Computed values

Calculations on Fe$_{3}$CoMn$_{2}$ (C2/m) (under biaxial strain of +1.6% in the (001) plane, other dimensions fixed) with CHGNet 0.3.0 (machine-learned potential) yield an energy relative to the unstrained cell of 4.573 meV/atom and a mean in-plane stress, positive in tension of 4.285 GPa.

Calculations on PrCuO$_{3}$ (R$\bar{3}$c) (shear strain of +1.12% between the [11$\bar{2}$0] and [0001] directions) with PET-OMat-S (machine-learned potential) yield an energy relative to the unstrained cell of 0.304 meV/atom and a shear stress of 0.790 GPa.

Calculations on HfTi$_{3}$Se$_{8}$ (C2/m) (under biaxial strain of +1.5% in the (001) plane, other dimensions fixed) with PBEsol yield an energy relative to the unstrained cell of 3.396 meV/atom and a mean in-plane stress, positive in tension of 1.818 GPa.

Calculations on rock-salt cadmium sulfide (Fm$\bar{3}$m) (+2.4% (111) biaxial strain) with PET-MAD-S 1.6 (machine-learned potential) yield an energy relative to the unstrained cell of 9.576 meV/atom and a mean in-plane stress, positive in tension of 3.075 GPa.

With BEEF-vdW, we obtain for Sb$_{4}$S$_{3}$ (R$\bar{3}$m) (-2% (0001) biaxial strain) (remark: doubtful: it relaxed to a cell whose proportions differ from the given one's by over 8%) an energy relative to the unstrained cell of 2.443 meV/atom and a mean in-plane stress, positive in tension of -0.816 GPa.

With PET-OMAD-S (machine-learned potential), we obtain for AgCdHgBSe4 (I-4) (uniaxial strain ε = +2% along [100]) an energy relative to the unstrained cell of 1.104 meV/atom and a uniaxial stress, positive in tension of 0.767 GPa.

With r2SCAN, we obtain for RbFeGaF$_{6}$ (P312) (shear strain of +1.2% between the [0001] and [1$\bar{1}$00] directions) (remark: doubtful: the cells may differ in a second way, such as a distortion that only some of them made, so their differences needn't come from the stated change) an energy relative to the unstrained cell of -0.562 meV/atom.

Calculations on TiAu$_{2}$ (I4/mmm) (+1.5% (110) biaxial strain) with MACE-MPA-0 (machine-learned potential) yield an energy relative to the unstrained cell of 8.657 meV/atom and a mean in-plane stress, positive in tension of 5.170 GPa.

Calculations on Xe (xenon) (P6$_{3}$/mmc) (under biaxial strain of -3.6% in the (0001) plane, other dimensions fixed) with rVV10 yield an energy relative to the unstrained cell of 8.847 meV/atom and a mean in-plane stress, positive in tension of -0.773 GPa.

Calculations on orthorhombic nickel germanide (Pnma) (-1% (001) biaxial strain) with PBEsol (remark: doubtful) yield an energy relative to the unstrained cell of 2.302 meV/atom.

With Stillinger-Weber (force field), we obtain for Cd$_{4}$HgS$_{4}$Te (Cm) (+0.8% (001) biaxial strain) an energy relative to the unstrained cell of 1.112 meV/atom and a mean in-plane stress, positive in tension of 0.853 GPa.

With PBEsol, we obtain for In$_{5}$Sn$_{2}$ (C2/m) (under uniaxial strain of +0.5% in the [100] direction) an energy relative to the unstrained cell of 0.006 meV/atom and a uniaxial stress, positive in tension of 0.295 GPa.

With SevenNet-l3i5 (machine-learned potential), we obtain for Au5Al (P4/mmm) (+1.6% biaxial strain in the (001) plane, other dimensions held) an energy relative to the unstrained cell of 5.965 meV/atom and a mean in-plane stress, positive in tension of 3.199 GPa.

With PET-MAD-S 1.6 (machine-learned potential), we obtain for V2TiSi2C5 (P3m1) (+1% biaxial strain in the (0001) plane, other dimensions held) an energy relative to the unstrained cell of 3.303 meV/atom and a mean in-plane stress, positive in tension of 4.552 GPa.

Calculations on RuGaCl6 (R-3) (-1.5% biaxial strain in the (0001) plane) with CHGNet 0.3.0 (machine-learned potential) yield an energy relative to the unstrained cell of 0.956 meV/atom and a mean in-plane stress, positive in tension of -0.398 GPa.

Calculations on Ta2O5 (C2/m) (-2.25% biaxial strain in the (010) plane) with SevenNet-l3i5 (machine-learned potential) yield an energy relative to the unstrained cell of 7.274 meV/atom and a mean in-plane stress, positive in tension of -2.797 GPa.

With PBEsol, we obtain for Sr$_{3}$Al$_{3}$Si$_{2}$SbO$_{14}$ (P321) (+1.5% (0001) biaxial strain) an energy relative to the unstrained cell of 2.707 meV/atom and a mean in-plane stress, positive in tension of 2.467 GPa.

With r2SCAN+D3(BJ), we obtain for chlorothiazide form I (C$_{7}$H$_{6}$ClN$_{3}$O$_{4}$S$_{2}$) (+1.5% (001) biaxial strain) an energy relative to the unstrained cell of 0.325 meV/atom and a mean in-plane stress, positive in tension of 0.401 GPa.

With PBEsol, we obtain for Mg$_{2}$In$_{4}$AlZnSn$_{4}$ (I222) (-0.5% (010) biaxial strain) an energy relative to the unstrained cell of 0.276 meV/atom and a mean in-plane stress, positive in tension of -0.461 GPa.

Calculations on Ga$_{8}$P$_{4}$As$_{3}$Sb (P3m1) (under uniaxial strain of +2% in the [11$\bar{2}$0] direction) with PET-OMAD-S (machine-learned potential) yield an energy relative to the unstrained cell of 2.502 meV/atom and a uniaxial stress, positive in tension of 1.827 GPa.

With PET-OMat-S (machine-learned potential), we obtain for Li$_{2}$HCl (R$\bar{3}$m) (+3% (0001) biaxial strain) an energy relative to the unstrained cell of 5.701 meV/atom and a mean in-plane stress, positive in tension of 2.253 GPa.

Calculations on Cd$_{2}$Hg$_{2}$Zn$_{4}$SeS$_{7}$ (Pm) (shear strain of +3% between the [010] and [001] directions) with PET-OMAD-S (machine-learned potential) yield an energy relative to the unstrained cell of 1.135 meV/atom and a shear stress of 0.523 GPa.

Calculations on A15 Zr$_{3}$Au (-2% (110) biaxial strain) with PET-OMat-S (machine-learned potential) yield an energy relative to the unstrained cell of 10.30 meV/atom and a mean in-plane stress, positive in tension of -3.997 GPa.

Calculations on D023 Pd$_{3}$In (under uniaxial strain of +1.5% in the [001] direction) with PBEsol yield an energy relative to the unstrained cell of 0.697 meV/atom and a uniaxial stress, positive in tension of 1.029 GPa.

Calculations on BaSrNH (Cm) (-2% (010) biaxial strain) with r2SCAN yield an energy relative to the unstrained cell of 4.443 meV/atom and a mean in-plane stress, positive in tension of -1.542 GPa.

With PET-OMat-S (machine-learned potential), we obtain for AlB2-type PuB2 (P6/mmm) (+1% uniaxial strain along [0001]) (remark: not the ground state) an energy relative to the unstrained cell of 0.827 meV/atom and a uniaxial stress, positive in tension of 2.201 GPa.

With SCAN, we obtain for AlBiS (Cmc2$_{1}$) (-3% (001) biaxial strain) (remark: doubtful) an energy relative to the unstrained cell of 15.91 meV/atom.

Calculations on M-type lutetium tantalate (under biaxial strain of +2% in the (100) plane, other dimensions fixed) with PET-OMat-S (machine-learned potential) yield an energy relative to the unstrained cell of 10.68 meV/atom and a mean in-plane stress, positive in tension of 6.662 GPa.

With LDA, we obtain for HfO2 (Pmn21) (+2.25% shear strain between [100] and [010]) an energy relative to the unstrained cell of 1.769 meV/atom and a shear stress of 2.360 GPa.

With r2SCAN, we obtain for Pb$_{2}$CdSn$_{2}$S$_{5}$ (R$\bar{3}$m) (-0.5% (0001) biaxial strain) an energy relative to the unstrained cell of 0.403 meV/atom and a mean in-plane stress, positive in tension of -0.470 GPa.

Calculations on LaZn$_{3}$Al (I4mm) (under uniaxial strain of +1.6% in the [110] direction) with PET-OMat-S (machine-learned potential) yield an energy relative to the unstrained cell of 1.193 meV/atom and a uniaxial stress, positive in tension of 1.168 GPa.

With r2SCAN+D4, we obtain for SbS (P$\bar{3}$m1) (-1% (0001) biaxial strain) an energy relative to the unstrained cell of 1.496 meV/atom and a mean in-plane stress, positive in tension of -0.931 GPa.